| crystal | symmetry | theory | remark | ΔH_mix relative to CuGa2AsSe2 (I-4m2) and CuGa2AsS2 (I-4m2) [meV per atom] |
|---|---|---|---|---|
| CuGa2AsSeS | C222_1, no. 20 | hybrid DFT (HSE06) | doubtful: it includes the strain energy of another functional's geometry | -0.161 |